{"compound": "HfTiZn2", "space_group": "Fm-3m", "method": "rSCAN", "formation enthalpy [eV per atom]": -0.22}
{"compound": "Cd5S4Te", "space_group": "P3m1", "method": "MACE-MPA-0 (machine-learned potential)", "second-order elastic constant C44 [GPa]": 12.01, "VRH Poisson's ratio": 0.362, "polycrystalline P-wave velocity [km s⁻¹]": 3.608, "v_t (polycrystal) [km s⁻¹]": 1.680, "θ_D from the mean sound velocity [K]": 184.9}
{"compound": "ScPt2Ga4", "space_group": "R-3m", "method": "vdW-DF3-opt2", "cell volume per atom [Å3/atom]": 16.7}
{"compound": "ZrGaTl2", "space_group": "I4/mmm", "method": "r2SCAN-L", "formation enthalpy [eV per atom]": 0.01}